Computed values

compound	case	method	remark	electronic reaction energy [eV]	reaction free energy with each gas at 1 bar (200 °C) [eV]	reaction free energy with each gas at 1 bar (300 °C) [eV]	reaction free energy with each gas at 1 bar (400 °C) [eV]
the reaction MoH2Cp2(g) + 7 CH3OH(g) → Mo(s) + 7 CO(g) + 10 CH4(g)	-	rev-vdW-DF2	this method missed its lab check, putting depositions too far uphill	-0.75	-7.60	-8.86	-10.10
the reaction Ru(cymene)(chd)(g) + 8 N2H4(g) → Ru(s) + 16 HCN(g) + 19 H2(g)	chd: 1,3-cyclohexadiene, cymene: p-cymene	rev-vdW-DF2	this method missed its lab check, putting depositions too far uphill	20.32	-2.49	-6.16	-9.87